Simulation summary

crystal; functional; remark; volumetric mass density [g/cm^3]; E [GPa]; average cation coordination number; bond length (mean) [Å]; energy of formation [eV/atom]
non-crystalline silicon strontium aluminum oxynitride (Si₀.₇₅Sr₀.₁₅Al₀.₁O₀.₇₃₇N₀.₇₀₈); r²SCAN+rVV10; a learned potential made the glass; 3.064; 127; 4.43; 1.931; -2.07